Computed values

HSE06 predicts that As_i in B20 ruthenium monosilicide (remark: the guest may have taken a host atom's site) has a nearest-neighbour As–Ru distance, charge state +1 of 2.39 angstrom and a nearest-neighbour As–Ru distance, charge state 0 of 2.39 angstrom.